First-principles data

formula  space group  case  method  remark  calculated minimum vertical band gap [eV]
NaSnF₂Br  #11  (010) surface plane, slab thickness = 8.1 Å  HSE06  -  4.261
AgHgSI  #19  (010) surface plane, slab thickness = 11.3 Å  HSE06  -  2.761
Na2PtS2  Immm  (010) surface, 13.2 Å film  HISS+SOC  -  2.572
orthorhombic perovskite yttrium orthoscandate  -  -  r²SCAN+D3(BJ)  -  5.077
MgZrNi₂Bi₂  #122  (110) surface plane, slab thickness = 8.7 Å  r²SCAN+rVV10  doubtful: the gap is so narrow that the bands may be crossed or inverted  0.102
In₃P₂As  #31  -  PBEsol  -  0.147
CaHgBr₂  #166  (112̄0) surface plane, slab thickness = 14.5 Å  HSE12s+SOC  doubtful: the result may owe much to the strain of another method's geometry  2.253
Rb3HCl2  -  (11-20) film, about 9 Å thick ({110} on the underlying cubic axes), with K for the outermost Rb  HSEsol  -  3.683
In₄AlAs₃Sb₂  #8  (010) surface plane, slab thickness = 8.7 Å  HSE12  -  1.742
NaGeP  P63mc  (11-20) surface, 10.9 Å film  HISS  -  1.322
CdHgZn₃Te₅  #160  (112̄0) surface plane, slab thickness = 4.4 Å  HISS  -  3.014
Pb6Se5Te  P-3m1  (10-10) surface, 3.8 Å film  PBEsol  -  0.774